Simulation summary

When orthorhombic Pb₂ZrHfO₆ (#25) is calculated with HSE06, the calculated E_g (direct) is 3.719 eV. We ran PBE0@PBE on rhombohedral Al₂PAs (#160) and found that its calculated E_g (direct) is 3.649 eV. When tetragonal Mg₂ScAsO₂ (#139) (at 4 GPa) is calculated with PBE, the density of states within about 0.2 eV of the Fermi energy is 0.019 states/eV per atom. When rhombohedral Zr₂FeNi₃ (#166) is calculated with optB88-vdW, the calculated bandgap energy is 0.00 eV. We ran r2SCAN on rhombohedral Rb₂AgMn₃F₁₂ (#166) and found that its largest local spin magnetic moment μ_spin is 3.780 μ_B. We ran LDA on trigonal Ga₂AsSb (#156) (on the lattice of In2AsSb) (remark: without LO-TO splitting) and found that its ω_max(Γ) is 195 1/cm. We ran PBEsol on HfVN2 (P-6m2) (+1.2% biaxial strain in the (0001) plane) and found that its strain component in the direction normal to (0001) is -0.644 %. When tetragonal KLaTa₂O₆ (#123) is calculated with PBE, the mean atomic volume is 13.3 Å3/atom. When tetragonal Pb₂CuTeO₆ (#87) (+2% biaxial strain in the (001) plane) is calculated with PBEsol (remark: doubtful: the gap is so narrow that the bands may be inverted), the hole effective mass m_h* harmonically averaged over directions is 1.033 m_0. We ran LDA on monoclinic Sn₃GeS₈ (#10) and found that its mean atomic volume is 20.7 Å3/atom. We ran r2SCAN on orthorhombic TaNbAs₂ (#44) (+1.6% biaxial strain in the (100) plane) and found that its a is 3.394 Å, its b lattice parameter is 3.513 Å, its c lattice constant is 11.94 Å, its mass per unit volume is 9.883 g/cm^3, its average nearest-neighbor distance ⟨d_NN⟩ is 2.634 Å and its distance from arsenic to the closest atom in its first coordination shell is 2.631 Å. When tetragonal GaAlP₂ (#115) (+0.5% biaxial strain in the (001) plane) is calculated with PBE, the static dielectric constant ε_0 is 11.7.